We ran AM05 on LiBiSn2O6 (R3, #146) and found that its hole effective mass mh* harmonically averaged over directions is 1.686 mₑ.
We ran MACE-MPA-0 (machine-learned potential) on Ta2Mo2Ge3Si5 (Amm2) and found that its formation enthalpy is -0.3 eV atom⁻¹.
We ran PBEsol on RbCdBr3 (Pm-3m, #221) and found that its G_Hill is 12.40 GPa, its Young's modulus E in the Hill approximation is 32.63 GPa, its single-crystal elastic constant C11 is 54.64 GPa, its single-crystal elastic constant C12 is 16.87 GPa and its single-crystal elastic constant C44 is 9.30 GPa.
When In2CO (P4/mmm) (+2% biaxial strain in the (001) plane) is calculated with MS2, the calculated electronic band gap is 0.0 eV.
When K4InTaCl12 (R-3m) (+1.5% biaxial strain in the (0001) plane) is calculated with PET-OMAD-S+D3(BJ) (machine-learned potential), the cell volume per atom is 26 Å³ per atom.
We ran PBE+D3(BJ) on Cs2SnI6 (Fm-3m, #225) (+2% uniaxial strain along [001], other dimensions held) and found that its strain energy Es is 0.736 meV/atom and its uniaxial tensile stress (negative in compression) is 0.277 GPa.
When BaCaTi2O6 (Fm-3m, #225) (-1.2% biaxial strain in the (001) plane) is calculated with PBEsol, the calculated minimum direct band gap is 1.768 eV.
We ran PBE on AuGaTe2 (R-3m) and found that its electronic density of states near the Fermi level (within about 0.2 eV) is 0.529 states/eV per atom and its mean magnitude of the group velocity on the Fermi surface is 8.131 10⁵ m/s.